Computed values

## amorphous In-Ga-Zn-O (In:Ga:Zn = 2:1:1), Ga atom (with a share of the trapped electrons; neighbours O at 1.86, 1.91 and 1.97 Å; nearest metal Ga at 2.63 Å; 1.52 Å from the defect) at an O vacancy (charge 0; the missing O was bonded to 2 Ga and 1 Zn; nearest metals Ga at 1.4 Å, Ga at 1.5 Å, Zn at 2.1 Å, Ga at 2.8 Å and Ga at 3.7 Å)
r²SCAN results
remark: a learned potential made the glass
increase in s-electron count within the atomic sphere relative to the same atom without the defect: 0.08

## amorphous SiO2 surface with 4.1 OH groups per nm², band of the N-C stretch of CH3 bonded to N (mixed with the skeletal bend at Hf bonded to three N and O; N-C stretch of CH2 bonded to C and N; the higher in wavenumber of 2 such; 2 modes per cell) at the reacting site before the step O-H* + O-Hf(NEtMe)3* → (O)2Hf(NEtMe)2* + HNEtMe (earlier: Hf(NEtMe)4 binds at O-H and loses NEtMe as HNEtMe), 1.5 nm² per periodic cell
GGA-PBEsol results
remark: not checked against measurements; one small patch, and a learned potential made the glass; rough, from few k-points
IR band intensity per simulation cell (sum over both field directions parallel to the surface): 84 km/mol

## Si at the Σ3 (111)[1-10] symmetric tilt grain boundary in bcc Mo, substituting for Mo, 5.82 solute atoms per nm²
r2SCAN + Landauer transport results
remark: this method missed its lab check on pure metals' clean boundaries; may not be converged
impurity-induced excess boundary resistance (resistance × area): 0.745 fΩ m²
specific resistance (resistance × area): 1.53 fΩ m²
mean electron reflection probability: 64.9 %
G/A (Landauer): 0.4244 ×10¹⁵ S/m²

## Cr on Mo's site in free-standing monolayer MoSi2N4
HSE06 results
preferred charge state when the Fermi level lies at the middle of the band gap: 0.00 e
q_max (stable charge states): 0.00 e
lower limit of the stable charge-state range: -1 e

## the 180° domain wall on (100) in tetragonal PbTi0.750Zr0.250O3, one random arrangement of 180 sites
LDA on r2SCAN+rVV10 geometries results
remark: not checked against measurements
domain wall energy: 165 mJ/m²

## clean Cu(111) surface, surface Cu atom (bonded to 9 Cu, and to Cl of the adsorbate; level with the adsorbate-free surface's top heavy atom; one of 8 alike) beside reacted PCl3 (split into P (on Cu) and 3 × Cl (on Cu)), 1.14 nm⁻² coverage
r2SCAN+rVV10 results
remark: other products may be lower
shortest Cu-Cu bond distance: 2.47 Å
upper end of the Cu–Cu bond-length range: 2.62 Å
copper–chlorine bond distance to the adsorbate: 2.34 Å

## 3C-SiC [F-43m], Zn on C's site, charge +1, 3 unpaired electrons, no free-carrier scattering, 1e20 defects/cm³
HSE06 (partly with r2SCAN force constants) + T-matrix and Boltzmann transport results
remark: the same calculation in r2SCAN missed its lab check on dopants that give free carriers; the defect's scattering is probably a little low; leaves out scattering by the defect's spin or reorientation; may not be converged in the phonon mesh; from a small supercell, whose images affect the defect strongly
lattice thermal conductivity (LTC) at T = 200 K: 289 W/(m K)
lattice thermal conductivity (LTC) at T = 400 K: 172 W/(m K)
lattice thermal conductivity (LTC) at T = 600 K: 126 W/(m K)

## ZnInGaO4 [R3m], Re on Ga's site
r2SCAN with HSE06 band edges results
remark: an unsure finite-size correction; such peaks were too low in GaN
PL band maximum ħω_max for radiative capture of a CBM electron in charge state +3: 1.09 eV

## cleavage of the In–N bond by HCl in water for the In(OH)2(H2O)-NH2 cluster model of InN, 1 M pre-complexed etchant, +3 explicit H2O, new metal-ligand bond forms first
ωB97M-V/SMD//B3LYP-D4 results
remark: this method missed its lab check; the metal has fewer neighbors than in many solids, so may react far more easily than its film; the metal may hold too few waters; ωB97M-V's barriers on metals are below measured ones
gas-phase ΔEel part of the activation Gibbs energy at 25 °C: 32.4 kJ mol⁻¹
solvation part of ΔG_act (continuum model, T = 25 °C): 20.5 kJ mol⁻¹
ZPE correction to the activation free energy at 25 °C: -4.5 kJ mol⁻¹
thermal enthalpy component of the free energy barrier at 25 °C: -0.8 kJ mol⁻¹
ΔG‡ − ΔH‡ at 25 °C (entropic term, −TΔS‡): 0.2 kJ mol⁻¹

## clean Ru(0001) surface, reaction [C6H5N]H* + Ti(NMe2)4 → [C6H5N]Ti(NMe2)3* + HNMe2 (Ti(NMe2)4 = tetrakis(dimethylamido)titanium) at a full inhibitor layer of aniline (bound by aniline → C6H6N* + ½ H2; 1.9 per nm²), 1.57 nm² supercell, gas pressure 10 Pa
transition-state theory on r2SCAN+rVV10 results
remark: not checked against measurements; with estimated vibrations
log10(A / s⁻¹) for the reaction from the adsorbed state at 250 °C: 8.1
common logarithm of the forward reaction rate coefficient (per second, from the adsorbed state) at 250 °C: 3.6

## 6-cation-layer free-standing (10-10) slab of hexagonal wurtzite ZnO (P63mc), 2×1 slab model with a 34 Å² cross section, 2 H2O added to each of its two faces
r2SCAN+rVV10 results
remark: not checked against measurements
⟨dM–OH⟩ for surface μ_3-OH: 2.03 Å
mean net Bader charge of OH bridging 3 cations at the surface: -0.65 e
average M–H2O bond length for surface H2O coordinated to 1 cation: 2.02 Å
mean Bader charge qB of surface H2O ligands bound to 1 metal centre: 0.02 e

## ordered Hf0.5Zr0.5O2 [Cmmm], F_{i}
DD-RSH-CAM results
remark: the guest may have taken a host atom's site
nearest-neighbor F-Hf distance (charge state +1): 2.20 Å

## Ge(110)-H surface, reaction BCl3(g) + H* → BCl2* + HCl(g) (exchange with a surface group; the two bonds swap partners) at a surface Ge atom, in-plane supercell area 1.36 nm²
r2SCAN+rVV10 results
difference in zero-point energy between the transition state and the adsorbed state: -0.07 eV
difference in zero-point energy between the transition state and the separated reactants: -0.06 eV
ΔE_ZPE of adsorption, prior to reaction: 0.01 eV
zero-point energy correction to the reaction energy from the separated reactants to the separated products: -0.04 eV

## wurtzite beryllium oxide, H_{i}, charge state +1, free-carrier scattering neglected, directionally averaged
HSE06 (partly with r2SCAN force constants) + T-matrix and Boltzmann transport results
remark: the same calculation in r2SCAN missed its lab check on dopants that give free carriers; the defect's scattering is probably a little low; rough, as an atom is too loosely held to be harmonic
critical defect density nc for a 10% loss of lattice thermal conductivity (LTC) at room temperature: 6.3e+18 cm^-3
critical defect density nc for a 50% loss of lattice thermal conductivity (LTC) at room temperature: 8.4e+19 cm^-3

## rs-Al0.67Sc0.33N with 8.33 cation% Ga, fully relaxed, single Al28Sc16Ga4N48 SQS
GGA-PBEsol results
remark: the same calculation in r2SCAN+rVV10 missed its lab check
energy relative to the wurtzite-type (B4) structure: 70.3 meV per formula unit

## lone Ir ad-atom directly on AlN(10-10), with no layer in between
transition-state theory on r2SCAN+rVV10 results
remark: this method missed its lab check on barriers; assumes that the spin changes freely along the path
adatom hop rate per path along the second-easiest diffusion direction at 25 °C: 7.2e-12 s⁻¹
adatom hop rate per path along the second-easiest diffusion direction at 100 °C: 4.3e-07 s⁻¹
adatom hop rate per path along the second-easiest diffusion direction at 250 °C: 0.12 s⁻¹
adatom hop rate per path along the second-easiest diffusion direction at 400 °C: 120 s⁻¹